{"compound": "orthorhombic Sr3Pd", "space_group": "No. 63", "system": "Ca_Sr center (14-fold site), substituted fraction x = 1/18", "method": "SCAN+rVV10", "density of states within about 0.4 eV of the Fermi level [states/eV per atom]": 0.683}
{"compound": "Ca2InGaN2", "space_group": "P4mm", "method": "MVS", "density of states within about 0.4 eV of the Fermi level [states/eV per atom]": 0.095}
{"compound": "tetragonal ordered Mg0.5Zn0.5La2", "space_group": "No. 123", "system": "Mg_Zn (q = 0) center, 24-atom simulation cell", "method": "OFR2", "density of states within about 0.4 eV of the Fermi level [states/eV per atom]": 1.242}
{"compound": "TiNbMo2", "space_group": "P4/mmm", "system": "Fe substituting for Mo, 1 in 16", "method": "DFT (PBEsol)", "density of states within about 0.4 eV of the Fermi level [states/eV per atom]": 1.075}
{"compound": "cubic ZrPtCuAl", "space_group": "No. 216", "method": "DFT (r2SCAN)", "density of states within about 0.4 eV of the Fermi level [states/eV per atom]": 0.362}
{"compound": "cubic AgTeF6", "space_group": "No. 225", "system": "V_Ag (q = 0) center, 32-atom simulation cell", "method": "r2SCAN+SOC", "density of states within about 0.4 eV of the Fermi level [states/eV per atom]": 0.194}
{"compound": "rhombohedral Sr2PtPd3", "space_group": "No. 166", "system": "Ni_Pt center, substituted fraction x = 1/4", "method": "BEEF-vdW", "density of states within about 0.4 eV of the Fermi level [states/eV per atom]": 0.479}
{"compound": "La4RhGa3", "space_group": "Pmm2", "system": "neutral La vacancy (next to 5 Ga and 2 Rh), 32-atom cell", "method": "DFT (r2SCAN)", "density of states within about 0.4 eV of the Fermi level [states/eV per atom]": 0.870}
{"compound": "Ti3HfCN3", "space_group": "Amm2", "system": "neutral N vacancy (next to 1 Hf and 5 Ti), 32-atom cell", "method": "DFT (PBEsol)", "density of states within about 0.4 eV of the Fermi level [states/eV per atom]": 0.360}
{"compound": "CaB2NbO6", "space_group": "R-3", "system": "neutral Ca vacancy, 40-atom cell", "method": "r2SCAN-L", "density of states within about 0.4 eV of the Fermi level [states/eV per atom]": 0.485}
{"compound": "monoclinic Y6BSe3S2", "space_group": "No. 12", "method": "DFT (r2SCAN)", "density of states within about 0.4 eV of the Fermi level [states/eV per atom]": 0.336}
{"compound": "trigonal ordered Hf0.25Zr0.5Ti0.25N", "space_group": "No. 156", "method": "hybrid DFT (HSE06)", "density of states within about 0.4 eV of the Fermi level [states/eV per atom]": 0.221}
{"compound": "Mg7Zn", "space_group": "P3m1", "method": "AM05", "density of states within about 0.4 eV of the Fermi level [states/eV per atom]": 0.361}
{"compound": "trigonal ScMnGe", "space_group": "No. 157", "system": "Sc_Mn (q = 0) center, 27-atom simulation cell", "method": "DFT (PBEsol)", "density of states within about 0.4 eV of the Fermi level [states/eV per atom]": 0.687, "spin polarisation near the Fermi level [%]": -31.30, "net spin moment of the cell [μB]": 15.77, "largest spin moment on one atom [μB]": 2.250}
{"compound": "monoclinic Pd4Cu3InSn", "space_group": "No. 8", "method": "r2SCAN+rVV10", "density of states within about 0.4 eV of the Fermi level [states/eV per atom]": 0.323}
{"compound": "YB4", "space_group": "P4/mbm", "system": "Ag substituting for Y, 1 in 8", "method": "r2SCAN+SOC", "density of states within about 0.4 eV of the Fermi level [states/eV per atom]": 0.127}